First-principles data

Compound; Space group; Case; Functional; Remark; Highest-frequency Γ mode without LO–TO splitting [cm^-1]
Bi4Sb2S3; P-3m1; +2.25% biaxial strain in the (0001) plane; HSE06+D3; without LO-TO splitting; 219
KLa2NbO6; C2/m; +3% biaxial strain in the (010) plane, other dimensions held; GGA-PBEsol; without LO-TO splitting; 760
LiCuS; P6_3/mmc; -; HSE03; without LO-TO splitting; 359
Al2Se3; R-3c; on the lattice of Cr2Se3; r²SCAN; without LO-TO splitting; 372